{"formula": "monoclinic β-Ga2O3 (C2/m) with 2.5% of the Ga atoms replaced by W (9.5×10²⁰ cm⁻³)", "case": "periodic array of neutral dopants, site beside 6 O, at the undoped r2SCAN lattice, no spin-orbit coupling", "xc": "LAK on r2SCAN geometries", "remark": "not checked against measurements; dopant states pin the Fermi level, so the carrier count is an estimate", "mean energy of the majority-spin W d level in the conduction band (above the valence band edge) [eV]": 3.40, "bottom of the majority-spin W d level in the conduction band (above the valence band edge) [eV]": 3.36, "top of the majority-spin W d level in the conduction band (above the valence band edge) [eV]": 3.45, "filling of the majority-spin W d level in the conduction band [%]": 96, "share on W of the majority-spin W d level in the conduction band [%]": 78}
{"formula": "W-substituted InGaZnO4 (R3m, 11.1% of the Zn sublattice, 1.4×10²¹ cm⁻³)", "case": "crystal with Ga and Zn in separate layers, periodic array of neutral dopants, at the undoped r2SCAN lattice, site symmetry m, no spin-orbit coupling", "xc": "HSE06 on r2SCAN geometries", "remark": "not checked against measurements", "mean energy of the majority-spin W d level in the conduction band (above the valence band edge) [eV]": 5.96, "bottom of the majority-spin W d level in the conduction band (above the valence band edge) [eV]": 5.85, "top of the majority-spin W d level in the conduction band (above the valence band edge) [eV]": 6.00, "filling of the majority-spin W d level in the conduction band [%]": 0.0, "share on W of the majority-spin W d level in the conduction band [%]": 60}